First-principles data

crystal, system, functional, remark, core-level Co 2p3/2 binding-energy shift (relative to the substrate's own line) [eV]
clean CoSi2(111) surface with Si–Co–Si trilayer termination, "surface Co atom (bonded to 7 Si, and to N of the adsorbate; 0.6 Å below the adsorbate-free surface's top heavy atom) beside intact adsorbed Co(CO)3(NO), adsorbate coverage of 0.91 per nm²", RPBE ΔSCF on r2SCAN+rVV10 geometries, "its lab check passed, but had no case like this; at best metastable, as a reacted form is lower", 0.01
bare Co(0001), "surface Co atom (bonded to 9 Co, and to Br of the adsorbate; 0.1 Å above the adsorbate-free surface's top heavy atom; one of 3 alike) beside reacted HBr (split into Br (on Co) and H (on Co)), coverage 1.19 per nm²", RPBE ΔSCF on r2SCAN+rVV10 geometries, other products may be lower; about the mean of a spin-split line, -0.20